| Formula | Space group | Functional | Remark | Top optical phonon [cm⁻¹] |
|---|---|---|---|---|
| SrSnF6 | R-3m | MACE-MPA-0 (machine-learned potential) | without LO-TO splitting | 569 |